Computed values

| formula | space group | theory | average volume per atom [Å³/atom] |
|---|---|---|---|
| La2NiOsI | P-6m2 | r2SCAN meta-GGA | 27.3 |
| silver hexachloroplatinate(IV) (Ag2PtCl6) | P-31m | r2SCAN meta-GGA | 22.3 |